PBEsol on r2SCAN geometries predicts that an Hf atom occupying an Pd site in amorphous Pd80Si20 (unweighted average over sites) (remark: not checked against measurements; a learned potential made the glass; some hops differ from the host atom's; sites were chosen for an easy hop of the host's atom) has an energy gained on bringing a Pd vacancy from far away to a neighbouring site of 0.02 eV.